{"formula": "CHCCCCH adsorbed on the Mo(110) surface", "xc": "rev-vdW-DF2", "shortest bond from adsorbate C to surface Mo [Å]": 2.16, "C-H bond length within the adsorbate [Å]": 1.10, "longest C-C bond length within the adsorbate [Å]": 1.47}